1. amorphous InGaZnO4, O atom (bonded to 2 Ga and 1 Zn; 3.14 Å from the defect) at interstitial H (charge -1; as a hydroxyl; nearest metals Zn at 2.3 Å, In at 2.4 Å, Zn at 2.4 Å, Zn at 2.5 Å and Zn at 2.8 Å): DFT (r2SCAN) (remark: such values missed their lab check; a learned potential made the glass; it may ionize in a larger cell; metals trap two of the electrons, and in HSE06 such forms are almost never as stable as charge +1; includes a lasting rearrangement of the glass) C_Q(¹⁷O) 4.14 MHz, quadrupolar asymmetry parameter ηQ 0.35